DFT results

r2SCAN on r2SCAN+rVV10 geometries gives a free-standing (001) film of 6 cation layers cut from monoclinic (P21/c) ZrO2 (2×1 cell, bare, doped with 1 Ca for Zr and 1 O vacancy per 54 Å² cell, dopants in the second cation layer) (remark: not checked against measurements; includes a move of the O vacancy to the surface) a ΔE_sol per Ca, B1 CaO → m-ZrO2 of 0.329 eV per Ca and a change in the vacuum level difference across the slab relative to the undoped slab (surface closer to the dopants minus surface farther away) of -1.16 eV.